Within DFT-PBE, PbLaAl2O6 (R32) (remark: doubtful: it includes the strain energy of another functional's geometry) is found to have a formation enthalpy of -2.49 eV per atom. Within PBE+D3(BJ), ReVS2Se2 (P3m1) (at 1.5 GPa) is found to have a cell length a of 3.176 Å, a unit cell dimension c of 11.71 Å, a crystallographic density D_x of 7.457 g cm⁻³ and a mean nearest-neighbor separation of 2.398 Å. Hf2NbTiO8 (P-42m) was studied in DFT-PBE, where its maximum local spin moment equals 0.718 μ_B. HfZrPdP (P21/m) was studied in MACE-MPA-0 (machine-learned potential), where its formation enthalpy equals -0.96 eV per atom. Within DFT-r2SCAN, AuHgH3 (Pm-3m) is found to have a calculated band gap of 0.00 eV. Within DFT-PBEsol, Ga4PAs2Sb (R3m) is found to have a cell volume per atom of 23.4 Å3/atom. A sheet of NbSSe was studied in DFT (LDA) (remark: doubtful), where its E_vac − E_F equals 5.87 eV. Within LAK, ordered Sn0.5Ge0.5 (Pmma) (-0.8% uniaxial strain along [100]) (remark: doubtful) is found to have a density of states within about 0.2 eV of the Fermi energy of 0.053 states/eV per atom. PbMgS2 (R3m) was studied in PET-MAD-S 1.6 (machine-learned potential), where its formation enthalpy equals -1.05 eV per atom. ordered CdS0.5Se0.5 (P3m1) (-1% biaxial strain in the (0001) plane) was studied in PBE+D4, where its hole conductivity effective mass (directional harmonic mean) equals 0.252 m_e, its energy relative to the unstrained structure equals 1.429 meV/atom and its average in-plane stress (tensile positive) equals -0.874 GPa. FeCoNi2 (Pmma) was studied in DFT-PBEsol, where its magnetic moment per atom equals 1.35 Bohr magnetons per atom. Within DFT-r2SCAN, TaC (tantalum carbide) (Fm-3m) (on the lattice of PaC) is found to have a density of states within about 0.2 eV of the Fermi energy of 0.510 states/eV per atom and a ⟨v_F⟩ of 6.767 10⁵ m/s.